beta-gallium monoselenide (space group P6₃/mmc, hexagonal) by r2SCAN meta-GGA => electronic permittivity by r2SCAN 7.09 [experiment: electronic permittivity = 5.76 (hexagonal, along c)]